Computed values

Compound; Symmetry; System; Method; Remark; Result
La,Sc-codoped polar orthorhombic (Pca2_1) ZrO2 with La on 6.25% and Sc on 6.25% of the cation sites and compensating vacancies on 3.12% of the O sites; -; fully relaxed (zero stress), one Zr28La2Sc2O62 SQS realization, single ferroelectric domain, Voigt axes 1 ∥ long lattice vector and 3 ∥ P counted from fluorite; r2SCAN+rVV10; "not checked against measurements; a more distorted form of the stress-free polar phase is lower"; "e33 piezoelectric coefficient -1.45 C/m²; e31 piezoelectric coefficient -0.98 C/m²; e32 piezoelectric coefficient -1.67 C/m²; e15 piezoelectric coefficient -0.09 C/m²; e24 piezoelectric coefficient 0.64 C/m²"
In2O3 (Ia-3) with Ta on 1.56% of the In sites (4.8×10²⁰ cm⁻³); -; periodic array of neutral dopants, site beside 6 O, at the undoped r2SCAN lattice, site symmetry 2, no spin-orbit coupling; TASK on r2SCAN geometries; "not checked against measurements; another form is close in energy, and other methods may prefer it"; electron–dopant coupling strength (RMS matrix element × cell volume, Δk = 0.54 Å⁻¹, 0.99 eV from the CB edge) 43 eV Å³
metathesis reaction HfI4 + Al(C2H5)3 → Hf(C2H5)I3 + Al(C2H5)2I in the gas phase; -; -; ωB97M-V//ωB97X-D3(BJ); not checked against measurements; "reaction enthalpy ΔH_r (298 K) 1.4 kJ/mol; molar Gibbs energy change on reaction at 100 °C and a pressure of 1 bar -7.8 kJ/mol; molar Gibbs energy change on reaction at 200 °C and a pressure of 1 bar -10.9 kJ/mol; molar Gibbs energy change on reaction at 300 °C and a pressure of 1 bar -14.1 kJ/mol; molar Gibbs energy change on reaction at 400 °C and a pressure of 1 bar -17.4 kJ/mol"
hydroxylated anatase TiO2(001) surface (4.7 terminal OH/nm²); -; "Ti atom (in F2HOTi; bonded to 2 F and O, and to 2 O of the surface) of the adsorbed product of the step O-TiF3* + H2O → O-TiF2(OH)* + HF (earlier: TiF4 binds at O-H and loses F as HF), coverage 0.78 × 10¹⁴ cm⁻²"; r2SCAN ΔSCF on r2SCAN+rVV10 geometries; "its lab check passed, but had no case like this; the real surface's full reconstruction is left out; the product may have lower forms; less sure, as electrons probably drifted into a level that the hole pulls down; less sure for a transition metal in a compound"; "XPS chemical shift of Ti 2p3/2 from the substrate component 0.34 eV; Ti 2p3/2 core-level shift from the substrate line (final-state part only) 0.81 eV"
[Ag(C3H4N2)2]⁺ in aqueous solution; -; "linear, singlet, ligand bound by 2 ring N, protonated at ring N ×2; ligand, in any protonation state: pyrazole"; ωB97M-V/SMD//B3LYP-D4 with no outer waters; -; "E_HOMO -9.697 eV; LUMO energy (may be a diffuse state) 0.833 eV; continuum solvation energy -210.2 kJ/mol; dipole moment (origin at the center of mass) 1.39 D"
elementary step *Hf(NH3)Cl2 → *Hf(HCl)(NH2)Cl on the Hf/N-terminated (100) surface of HfN; -; -; rev-vdW-DF2; this method puts whole depositions too far uphill; ΔE_r (each adsorbed species calculated separately) 1.56 eV
hydroxylated monoclinic ZrO2(001), with 7.5 bridging OH per nm²; -; "surface O atom (bonded to 2 Zr, and to Hf of the adsorbate; 0.8 Å below the adsorbate-free surface's top heavy atom; one of 2 alike) beside the adsorbed product of the step O-HfCl3* + H2O → O-HfCl2(OH)* + HCl (earlier: HfCl4 binds at O-H and loses Cl as HCl), coverage 0.93 per nm²"; r2SCAN+rVV10; the product may have lower forms; "shortest O-Zr bond distance 2.08 Å; longest O-Zr bond distance 2.10 Å; interatomic distance of the O-Hf bond (substrate to adsorbate) 2.11 Å"
Ir(211): BH2OC(CF3)(CHC(CF3)(O))* -> BHOC(CF3)(CHC(CF3)(O))* + H*; -; -; harmonic transition-state theory on optB88-vdW//rev-vdW-DF2; "the same calculation in rev-vdW-DF2 missed its lab check on barriers; a bond is so stretched that an adsorbate may be little more than its pieces; a lower, chelated state may have been missed; the barrier may be far too high, as the path may not begin at the reactant's lowest pose"; "decadic logarithm of the forward rate coefficient in s⁻¹ at 200 °C 9.6; decadic logarithm of the forward rate coefficient in s⁻¹ at 300 °C 10.1; decadic logarithm of the forward rate coefficient in s⁻¹ at 400 °C 10.4"
one Cs atom on free-standing monolayer 1H-WS2 with O in place of one S of the upper face; -; where it lands from below; r2SCAN+rVV10; this method missed its lab check; vertical displacement from the sheet midplane, upward positive -4.44 Å
lone Pd adatom at a square-microfaceted A step on Al(111); -; -; GGA-PBEsol; "the same calculation in r2SCAN+rVV10 missed its lab check on metal adatoms; the adatom is metastable, as it's lower once it enters or rearranges the surface"; E_ad at the lower side of the step edge (isolated-atom reference, negative = stable) -5.668 eV
OsAl; #221; rhenium diffusion by exchange with a vacancy, substituting for Al, as a complex with a vacant Al site; PBEsol on r2SCAN geometries; "not checked against measurements; activation energies built on it missed their lab check"; "activation energy for migration in three dimensions 5.40 eV; highest saddle-point energy for solute jumps, relative to the most stable solute–vacancy pair 5.40 eV"
amorphous SiO2 surface with an OH density of 4.1 nm⁻²; -; reaction O-H* + SiMe2(NMe2)2 → O-SiMe2(NMe2)* + HNMe2 (first ligand exchange), periodic surface cell, 1.45 nm²; rev-vdW-DF2//r2SCAN+rVV10; "r2SCAN+rVV10 missed its lab check on barriers; a higher saddle may lie on the way; one patch of a glass that a learned potential made; other bonds change too; the path ends above the lowest product, and the step's own rise may be far lower; the saddle covers only a later part of the step"; ΔE‡_overall, largest rise from any state to a subsequent one, desorption step included 0.77 eV
Si substituted at the W position in non-crystalline W64B20N16; -; averaged over sites; PBEsol on r2SCAN geometries; "not checked against measurements; a learned potential made the glass; some hops differ from the host atom's; sites were chosen for an easy hop of the host's atom"; "solute–vacancy binding energy for an adjacent W vacancy (positive = attraction) -0.14 eV; vacancy-hop activation energy relative to W self-diffusion (migration barrier difference minus binding energy) -0.40 eV"
clean (-111) surface of HfO2 in the monoclinic phase; -; "band of the symmetric C-H stretch of CH3 bonded to Si (the higher in wavenumber of 2 such; 2 modes per cell) at the reacting site after the step SiMe3Cl → SiMe3* + Cl*, supercell cross-section 1.3 nm²"; GGA-PBEsol; "such values missed their lab check in r2SCAN+rVV10; the product may have lower forms"; ω_harm (intensity-weighted mean) 2942 1/cm
*HCOOH → *COOH + *H on Mo(321) predosed with chlorine to 7.2 atoms nm⁻²; -; cell cross-section 1.11 nm^2; optB88-vdW//rev-vdW-DF2; "the same calculation in rev-vdW-DF2 missed its lab check on clean surfaces' barriers; the layer rearranges into a higher form than its reference, and a lower one may exist; the barrier may be too high, as the path starts above the reactants' lowest state"; E_a from the adsorbed reactant 0.62 eV
wurtzite gallium(III) nitride; -; interstitial rhodium atom (Rh_i), charge +2, spin 1/2, about Cs symmetry, nucleus: Rh with 6 N at 2.15 to 2.41 Å and 6 Ga at 2.29 to 2.72 Å, part of the defect and with the most spin; DD-PBE0 on HSE06 geometries; -; Voronoi atomic spin population ρ 0.651 electrons